First-principles data

crystal; symmetry; system; theory; result
MoCo; Pm-3m; on the lattice of TiCo; PBEsol; "density of states within about 0.2 eV of the Fermi energy 1.795 states/eV per atom; average Fermi velocity 2.981 10⁵ m/s; spin polarisation near the Fermi level -35.51 %; elastic tensor component C11 158.9 GPa; elastic tensor component C12 338.2 GPa; elastic tensor component C44 116.2 GPa"
tetragonal V3Zn2; I4/mmm, No. 139; under uniaxial strain of +1.5% in the [110] direction; r2SCAN; "density of states within about 0.2 eV of the Fermi energy 0.639 states/eV per atom; energy difference ΔE with respect to the unstrained lattice -0.227 meV/atom; uniaxial stress (+ tensile, − compressive) -0.588 GPa"